r2SCAN gives BiKSCl2 [P21/m] a magnetization M of 0.0 μB/atom.

r2SCAN predicts that NiLuGe [Pnma] has a magnetization M of 0.0 μB/atom.